Task: estimate the hybrid DFT (HSE06) result for antisite C on the Si sublattice adjacent to P on the Si site (C_Si–P_Si) in 4H-carborundum (on the quasi-cubic site of Si and the quasi-cubic site of Si, net spin 1 μB at charge 0 and 0 μB at charge -1) (remark: one charge is never the lowest (negative U); from an extrapolated curve; such barriers missed their lab check, and real ones can be far lower).
Answer: height of the crossing point above the initial-state minimum in the configuration coordinate diagram, hole capture at q = -1 1.23 eV

Q: What does hybrid DFT (HSE06) give for antisite Zn on the Ga sublattice adjacent to a missing Ga atom (Zn_Ga–v_Ga) in monoclinic InGaZnO4 (indium gallium zinc oxide) in P2/m (with its cations ordered, net spin 0 μB at charge -2 and 1 μB at charge -3, in a metastable form at charge -2) (remark: one charge is never the lowest (negative U); may be a broken-symmetry spin state; the pair isn't bound at some charges; the carrier changes its orbital on the way; from an extrapolated curve; such barriers missed their lab check, and real ones can be far lower)?
A: The height of the crossing point above the initial-state minimum in the configuration coordinate diagram, hole capture at q = -3 is 0.03 eV.

Q: What does HISS give for N on O's site next to a vacancy of Ga in β-Ga2O3 in C2/m (on the Ga site with 4 O neighbours at a mean 1.84 Å and the O site with 3 Ga neighbours at a mean 1.91 Å, net spin 1 μB at charge +3 and 0 μB at charge +2, in a metastable form at charge +2) (remark: one charge is never the lowest (negative U); the same atoms are lower as another defect; it has rearranged away from the named sites; such barriers missed their lab check, and real ones can be far lower)?
A: The electron capture barrier Eb (classical, CCD, initial charge state q = +3) is 0.06 eV and the electron capture barrier from Marcus theory (initial charge state +3) is 0.06 eV.

Q: What does HISS give for substitutional C adjacent to substitutional Sb (C_Si–Sb_Si) in elemental silicon-I (net spin 0 μB at charge +1 and 1 μB at charge 0) (remark: the pair isn't bound at some charges; the carrier changes its orbital on the way; such barriers missed their lab check, and real ones can be far lower)?
A: The height of the crossing point above the initial-state minimum in the configuration coordinate diagram, hole capture at q = 0 is 0.11 eV.